At the PBEsol level, Cd₂MgSSe₂ (No. 36) shows an effective mass of electrons of 0.14 m_0.

According to r²SCAN, dizinc pyrophosphate (No. 14) has an effective mass of electrons of 0.43 m_0.

At the rSCAN level, NaLiZnS2 (P3m1) (-0.75% biaxial strain in the (0001) plane) shows an effective mass of electrons of 0.23 m_0.

At the PBEsol level, YNaRbCsCl₆ (No. 216) (-0.8% isotropic strain within the (001) plane) shows an effective mass of electrons of 1.34 m_0.

According to r²SCAN, NaCu7O4 (C2/m) has an effective mass of electrons of 1.33 m_0.

According to r2SCAN+rVV10, Cd₃STe₂ (No. 44) has an effective mass of electrons of 0.10 m_0.

At the LDA level, brookite TiO2 (Pbca) (+6.75% shear strain between [010] and [001]) shows an effective mass of electrons of 1.81 m_0. Experimentally, unstrained TiO2 (anatase, I41/amd) has an electron mass of 1 m_e (smallest effective mass, slightly oxygen-deficient).

According to r2SCAN-L, Sn₂LiCl₅ (No. 1) (+2% isotropic strain within the (001) plane) has an effective mass of electrons of 0.80 m_0.

According to GLLB-SC, Ga₂TeSe₂ (No. 1) (+1.2% isotropic strain within the (001) plane) has an effective mass of electrons of 0.18 m_0.

At the r²SCAN level, ZnCd₂Mg₂S₅ (No. 8) shows an effective mass of electrons of 0.23 m_0.

According to PBEsol+D3(BJ), La₂Cs₂TeSe₃ (No. 156) has an effective mass of electrons of 0.50 m_0.

According to r²SCAN, BaYLiSSe2 (Cmcm) (on the lattice of BaScLiSSe2) has an effective mass of electrons of 0.44 m_0.

At the HSE06+D3 level, CI₃F₃Si (No. 12) shows an effective mass of electrons of 1.11 m_0.

At the PBEsol level, zirconium(IV) oxide (No. 62) (at a pressure of 3 GPa) shows an effective mass of electrons of 0.72 m_0.

At the PBEsol+D3(BJ) level, C₈H₅ClN₄ (No. 2) shows an effective mass of electrons of 2.18 m_0.

At the PBEsol level, LuBaTe₂Cl (No. 123) shows an effective mass of electrons of 0.22 m_0.

According to r²SCAN, Rb₂TeCl₄Br₂ (No. 139) has an effective mass of electrons of 0.53 m_0.

At the PBEsol level, SiC (P3m1) (+2% biaxial strain in the (11-20) plane, other dimensions held) shows an effective mass of electrons of 0.35 m_0. Experiment gives unstrained SiC (phase not stated) an electron mass of 0.6 m_e (mean value).

According to r²SCAN, thiocarbamide (No. 113) has an effective mass of electrons of 1.76 m_0.

According to HSE06, chalcopyrite silver thioaluminate (No. 122) (+3% shear, axes [110] and [001]) has an effective mass of electrons of 0.24 m_0.

At the MS0 level, GeSiO₄ (No. 43) (+1.5% [001] uniaxial strain) shows an effective mass of electrons of 0.49 m_0.

At the r²SCAN level, BiNaKRb (No. 186) shows an effective mass of electrons of 0.09 m_0.

At the PBEsol level, strontium zincate (No. 166) (-2% isotropic strain within the (101̄0) plane) shows an effective mass of electrons of 0.52 m_0.

According to LDA, HgCd₂Mg₃Se₆ (No. 156) has an effective mass of electrons of 0.09 m_0.